Crystal, Space group, Method, Median optical excitation energy [eV]
rhombohedral Sb₄SiSe₂S₆, R3m, TPSSh, 4.161
tetragonal YOBr, P4/nmm, GGA-PBEsol, 7.914
Cd2ZrO4, P4322, HLE17, 7.845
NaCl-type MgSe, -, LDA, 5.347